Formula	Symmetry	Case	experiment	Method	Remark	Result
TiSe2 (titanium diselenide)	-	Bi_Ti center in a sheet, 14.3% Bi	-	PBEsol	-	height between the outermost atoms 3.223 Å; mean distance from the doped site to its 6 nearest neighbours 2.844 Å; change in area per atom 5.683 %
CdSnO3	-	(0001) film, about 15 Å thick (on the ordered crystal's own axes), with Mg for the outermost Cd	-	WC	-	computed band gap 1.65 eV
Ru (ruthenium)	-	(10-10) slab, 14.0 Å film	-	PW91	doubtful: it includes the strain energy of another functional's geometry	surface energy 3.11 J/m2
tetragonal TiPtSi	I-4m2	Pt_Ti[0] center, under -0.8% of biaxial strain in the (001) plane (on the ordered crystal's own axes), 24-atom cell	-	LDA	doubtful	net spin moment of the cell 0.002 μB; largest spin moment on one atom 0.000 μB
rhombohedral Sn3PtS7Se	R3m	P_Se center, 1 in 4	-	PBEsol	doubtful	computed widest gap near the Fermi level 0.301 eV
monoclinic W2Co3Mo3	C2	-	-	PBEsol	-	computed band gap 0.00 eV
monoclinic WMo3S5Se3	Pm	v_Mo[0] center (next to 4 S and 2 Se), 24-atom cell, from the pure elements	-	LDA	doubtful: it includes the strain energy of another functional's geometry	formation energy 5.96 eV
CrB-type calcium monosilicide(001) slab	Cmcm	5.8 Å film	-	r2SCAN+D3(BJ)	-	density of states within about 0.2 eV of the Fermi level 1.062 states/eV per atom
monoclinic TiTaGe2Si2(100) slab	C2	8.5 Å film	-	r2SCAN	-	work function 4.27 eV
trigonal Fe2Ni(10-10) slab	P-3m1	10.1 Å film	-	PW91	doubtful: it includes the strain energy of another functional's geometry	surface energy 2.37 J/m2
orthorhombic ZrGeO4 (zirconium germanate)	Cmmm	(010) slab, 13.5 Å film	-	PBE	-	mean distance to the nearest neighbour 1.947 Å; distance between the film's outermost nuclei 12.87 Å; shortest distance between two atoms 1.860 Å
orthorhombic Ti3Co2PtGeSi2	Amm2	-	-	PBE	-	formation energy -0.74 eV/atom
tetragonal Cu2TlSe2	I4/mmm	-	-	WC	-	density of states within about 0.2 eV of the Fermi level 0.444 states/eV per atom
GaAlN2	P3m1	(11-20) surface, 9.4 Å film	-	vdW-DF	-	electron affinity 3.39 eV
orthorhombic SrTiO3 (strontium titanate)	Amm2	v_Sr[0] center, 40-atom cell	SrTiO3 (perovskite): band gap = 3.2 eV (n-type anode, band-gap light photon energy)	PBEsol	-	computed widest gap near the Fermi level 1.965 eV; computed gap between filled and empty levels 0.000 eV
hexagonal ordered Hf0.5Zr0.5(11-20) slab	P-6m2	6.4 Å film	-	LDA	doubtful	density of states within about 0.2 eV of the Fermi level 1.155 states/eV per atom